Simulation summary

At the r2SCAN level, the neutral thorium vacancy (18-fold site) in Th2Ni17 (P63/mmc, hexagonal) (thorium-rich, 38 atoms/cell) shows a formation enthalpy of 5.8 eV.

According to MACE-MPA-0 (machine-learned potential), the neutral silver vacancy (next to 7 Ag and 3 Se) in KAg3Se2 (C2/m, monoclinic) (36-site supercell, all Δμ = 0 relative to the elemental phases) has a formation enthalpy of 0.2 eV.

At the PBE level, the neutral oxygen self-interstitial in RhIrO4 (Cmmm, orthorhombic) (24-site supercell, all Δμ = 0 relative to the elemental phases) (remark: doubtful: it includes the strain energy of another functional's geometry) shows a formation enthalpy of 3.4 eV.

According to MACE-MPA-0+D3(BJ) (machine-learned potential), the neutral phosphorus vacancy (next to 2 Al and 2 In) in InAl2P3 (Imm2, orthorhombic) (30-site supercell, all Δμ = 0 relative to the elemental phases) has a formation enthalpy of 2.4 eV.

At the PBE level, the neutral indium vacancy (next to 2 In and 6 Ta) in Ta6In5 (P63/mmc, hexagonal) (tantalum-rich, 44 atoms/cell) shows a formation enthalpy of 2.2 eV.

At the rVV10 level, a neutral platinum-on-selenium antisite defect (next to 1 Pt and 2 Sn) in SnPt3S4Se4 (P2/m, monoclinic) (24-site supercell, all Δμ = 0 relative to the elemental phases) shows a formation enthalpy of 1.0 eV.

According to PBE+D3, the neutral magnesium vacancy in MgZnF4 (Cmmm, orthorhombic) (-2% equibiaxial strain parallel to (001) ({001} of the underlying tetragonal lattice), 24-atom simulation cell, pure elements as reservoirs) (remark: doubtful) has a formation enthalpy of 12.3 eV.

At the MACE-MPA-0 (machine-learned potential) level, the neutral arsenic vacancy (next to 2 Ga and 2 In) in In2GaAs3 (I-4m2, tetragonal) (30-site supercell, all Δμ = 0 relative to the elemental phases) shows a formation enthalpy of 2.1 eV.

At the PET-OMat-S+D3(BJ) (machine-learned potential) level, a neutral titanium-on-silicon antisite defect in TiSiO4 (Cmmm, orthorhombic) (-2% biaxial strain in the (001) plane of the ordered structure, 24-atom supercell, referenced to the pure elements) shows a formation enthalpy of -0.7 eV.

At the PET-OMat-S+D3(BJ) (machine-learned potential) level, the neutral hydrogen interstitial in cubic SrTiO3 (Pm-3m, cubic) (40-site supercell, all Δμ = 0 relative to the elemental phases) shows a formation enthalpy of 3.1 eV.

According to LDA, a neutral C-on-Si antisite (next to 2 C) in Si5C (Imm2) (30-atom cell, Si-rich) (remark: doubtful: it includes the strain energy of another functional's geometry) has a formation enthalpy of 2.9 eV.

At the r2SCAN level, the neutral oxygen vacancy (next to 1 Ir and 2 Ru) in RuIrO4 (P-421m, tetragonal) (24-site supercell, all Δμ = 0 relative to the elemental phases) shows a formation enthalpy of 4.0 eV.

At the PET-OMat-S (machine-learned potential) level, the neutral nitrogen vacancy in Hf2CN (P-3m1, trigonal) (36-site supercell, all Δμ = 0 relative to the elemental phases) shows a formation enthalpy of 2.7 eV.

At the PBE level, a neutral tin-on-silicon antisite defect (site 3 of 3) in SnGe2Si3N8 (Pm, monoclinic) (28-site supercell, all Δμ = 0 relative to the elemental phases) shows a formation enthalpy of 3.1 eV.

According to PBE, the neutral chlorine vacancy in Cs2Tl2Cl3F3 (R3m, rhombohedral) (30-site supercell, all Δμ = 0 relative to the elemental phases) has a formation enthalpy of 1.5 eV.

At the PBEsol level, a neutral aluminum-on-gallium antisite defect in CuPt-ordered GaAlAs2 (R3m, rhombohedral) (28-site supercell, all Δμ = 0 relative to the elemental phases) shows a formation enthalpy of -0.2 eV.